Task: estimate the r2SCAN meta-GGA result for Zn8Ac3 (space group Immm, no. 71) (remark: the magnetic order is undecided).
Answer: maximum local moment m_max 0.12 μ_B, μ_0M 0.06 T and absolute value of the spin polarization at E_F 13 %